Q: What does r2SCAN with HSE06 band edges give for sodium at the zirconium position in HfZrO₄ (P2₁) (alloy with an ordered atomic arrangement) (remark: the host's gap may be too narrow; the carriers probably lie mostly on the host's atoms)?
A: The transition level above valence band (+1/-1) is 1.11 eV and the transition level below conduction band (+1/-1) is 4.60 eV.

Q: What does r2SCAN+rVV10 give for the reaction Si-O + HBr → Si-Br + H-O of one molecule with one Si-O bond in Hf₂Si₂O₅N₂ in the amorphous state (at a typical Si–O–Si linkage of 129°, breaking bond 1.67 Å, target Si bonded to 2 O and 2 N, leaving O to 2 Si) (remark: barely checked against measurements; a learned potential made the glass; other bonds change too; probably about 0.2 eV too low, to judge by coupled cluster on molecules; the search is unsure in glasses with a metal; the highest of 2 saddles)?
A: The transition-state energy (relative to the free gas and the empty glass) is 2.05 eV.